DFT results

* ω-WB2, -2.4% biaxial strain parallel to (10-10): PBEsol D(E) averaged from about 0.4 eV below to about 0.4 eV above EF 0.252 states/eV per atom
* HfTaSe4 (P2/m): PBE+D3(BJ) heat of formation -1.04 eV/atom
* monoclinic HfZrTi2Si8 (Cm), +2.4% biaxial strain parallel to (001): PBE D(E) averaged from about 0.4 eV below to about 0.4 eV above EF 0.310 states/eV per atom, E(ε) − E(0) 16.37 meV atom⁻¹, average of the two in-plane principal stresses (tension taken as positive) 6.686 GPa
* trigonal LaYSe3 (P3m1): SCAN (remark: doubtful: it includes the strain energy of another functional's geometry) heat of formation -2.10 eV/atom
* hexagonal TaInS2 (P63/mmc): PBE heat of formation -0.95 eV/atom
* Sb4Se3Te3 (Pm): PBE+D3(BJ) (remark: doubtful: the gap is so narrow that the bands may be inverted) electron effective mass m* 0.30 mₑ
* orthorhombic ordered In0.25Sc0.75N (Pmm2), +1% biaxial strain parallel to (001): HSE06 theoretical direct gap Eg,dir 2.452 eV
* YScN2 (P4/mmm), +5.4% shear strain between [001] and [110]: PBE0 (remark: doubtful: the step to a band edge, which was taken from another method's bands, may not hold here) theoretical direct gap Eg,dir 1.563 eV
* calcite-type ScBO3 (R-3c), under +3.6% shear between [0001] and [1-100]: vdW-DF-cx electron effective mass m* 1.35 mₑ
* tetragonal Sr2TiRuO6 (P4/mmm), at p = 2 GPa: r2SCAN theoretical bandgap energy 0.00 eV
* rhombohedral Cd2SnGeO6 (R3): SevenNet-l3i5+D3(BJ) (machine-learned potential) B0 163 GPa
* GeSi5N8 (R-3m), -3% biaxial strain in the (0001) plane, other dimensions held: RPBE theoretical bandgap energy 2.79 eV
* Ti3VC2N2 (R-3m): GFN1-xTB (tight binding) B0 245 GPa
* ordered Mg0.5Cd0.5Cl2, two-dimensional crystal, εyy = +2%, other strain components zero, y in-plane and ⊥ shortest lattice vector: PBEsol E(ε) − E(0) 1.538 meV atom⁻¹, uniaxial stress (tension positive) 0.641 N/m
* rhombohedral InBi3Te3 (R3m): optB88-vdW heat of formation -0.11 eV/atom
* cubic ZrCo2 (Fd-3m): r2SCAN (remark: without LO-TO splitting) highest-frequency Γ mode without LO–TO splitting 304 cm^-1